{"compound": "gaseous W(OH)3", "system": "name: trihydroxotungsten", "method": "ωB97M-V without VV10//ωB97X-D3(BJ)", "remark": "a ground state's spin is unsure", "dipole moment [D]": 1.11}
{"compound": "amorphous form of InGaZnO₄", "system": "Ga atom (neighbours O at 1.79, 1.85, 1.88 and 1.92 Å; nearest metal Ga at 3.09 Å; 2.33 Å from the defect) at interstitial H (charge +1; as a hydroxyl; nearest metals Zn at 2.2 Å, Ga at 2.3 Å, In at 2.4 Å, In at 2.6 Å and Zn at 2.7 Å)", "method": "r2SCAN", "remark": "such values missed their lab check; a learned potential made the glass; the sign means little, as η is near 1", "quadrupole coupling C_Q of ⁷¹Ga [MHz]": 20.4, "field-gradient asymmetry η": 0.92}